First-principles data

At the r2SCAN level, A-type Pr2O3 [P-3m1] shows an elastic modulus c11 of 224 GPa, an elastic modulus c12 of 133 GPa, an elastic modulus c13 of 90.2 GPa, an elastic modulus c33 of 147 GPa, an elastic modulus c44 of 70.3 GPa and an elastic modulus c14 of 35.7 GPa. According to r2SCAN, K4W2O6S2·3H2O [C2/c] has an elastic modulus c44 of 11.8 GPa, an elastic modulus c55 of 8.3 GPa, an elastic modulus c66 of 6.9 GPa, an elastic modulus c15 of 3.4 GPa, an elastic modulus c25 of -0.1 GPa and an elastic modulus c35 of -0.5 GPa. At the r2SCAN level, Co3Ir5 [C2/c] shows an elastic modulus c44 of 146 GPa, an elastic modulus c55 of 157 GPa, an elastic modulus c66 of 119 GPa, an elastic modulus c15 of -25.9 GPa, an elastic modulus c25 of -3.5 GPa and an elastic modulus c35 of 4.6 GPa. According to r²SCAN+rVV10, YPSe2S2 [P-1] has an elastic modulus c24 of -0.6 GPa, an elastic modulus c25 of 0.3 GPa, an elastic modulus c26 of 1.9 GPa, an elastic modulus c34 of 4.3 GPa, an elastic modulus c35 of -0.6 GPa and an elastic modulus c36 of -0.4 GPa. According to r2SCAN, In2Rh3Sc2 [R-3m] has an elastic modulus c11 of 192 GPa, an elastic modulus c12 of 96.5 GPa, an elastic modulus c13 of 89.7 GPa, an elastic modulus c33 of 204 GPa, an elastic modulus c44 of 36.7 GPa and an elastic modulus c14 of 11.5 GPa. At the r2SCAN level, HfZr3Sb2P2 [P3m1] shows an elastic modulus c11 of 187 GPa, an elastic modulus c12 of 75.8 GPa, an elastic modulus c13 of 93.0 GPa, an elastic modulus c33 of 210 GPa, an elastic modulus c44 of 114 GPa and an elastic modulus c14 of -0.4 GPa. According to r2SCAN, Tm4O4(BO3)Cl [P21/c] has an elastic modulus c46 of -7.9 GPa. According to r2SCAN, VTi5C4 [C2/m] has an elastic modulus c11 of 380 GPa, an elastic modulus c12 of 104 GPa, an elastic modulus c13 of 115 GPa, an elastic modulus c22 of 408 GPa, an elastic modulus c23 of 96.4 GPa and an elastic modulus c33 of 306 GPa. According to r2SCAN, Th3Au4 [R-3] has an elastic modulus c15 of 0.5 GPa. At the r²SCAN+rVV10 level, AuSr8P5 [I-4] shows an elastic modulus c11 of 89.1 GPa, an elastic modulus c12 of 16.1 GPa, an elastic modulus c13 of 18.5 GPa, an elastic modulus c33 of 93.9 GPa, an elastic modulus c44 of 22.7 GPa and an elastic modulus c66 of 17.8 GPa. According to r²SCAN+U, CrInF4 [C2/c] has an elastic modulus c44 of 59.4 GPa, an elastic modulus c55 of 21.7 GPa, an elastic modulus c66 of 26.7 GPa, an elastic modulus c15 of 7.2 GPa, an elastic modulus c25 of 0.3 GPa and an elastic modulus c35 of -15.0 GPa. At the r2SCAN level, SrRh6Sn6 [Immm] shows an elastic modulus c11 of 240 GPa, an elastic modulus c12 of 78.0 GPa, an elastic modulus c13 of 78.6 GPa, an elastic modulus c22 of 338 GPa, an elastic modulus c23 of 79.3 GPa and an elastic modulus c33 of 240 GPa. According to r2SCAN, CuLa3GeS7 [P63] has an elastic modulus c11 of 114 GPa, an elastic modulus c12 of 37.9 GPa, an elastic modulus c13 of 45.9 GPa, an elastic modulus c33 of 93.8 GPa and an elastic modulus c44 of 34.7 GPa. At the r2SCAN level, In2ZnY6 [P-62m] shows an elastic modulus c11 of 98.7 GPa, an elastic modulus c12 of 32.7 GPa, an elastic modulus c13 of 40.0 GPa, an elastic modulus c33 of 79.2 GPa and an elastic modulus c44 of 43.8 GPa. At the r²SCAN+rVV10 level, C20H30N2O6P2 [P-1] shows an elastic modulus c11 of 21.6 GPa, an elastic modulus c12 of 8.5 GPa, an elastic modulus c13 of 12.2 GPa, an elastic modulus c22 of 23.4 GPa, an elastic modulus c23 of 14.7 GPa and an elastic modulus c33 of 24.5 GPa. According to r2SCAN, Y3Ga4Ge2 [C2/m] has an elastic modulus c11 of 132 GPa, an elastic modulus c12 of 65.5 GPa, an elastic modulus c13 of 26.7 GPa, an elastic modulus c22 of 183 GPa, an elastic modulus c23 of 33.8 GPa and an elastic modulus c33 of 181 GPa.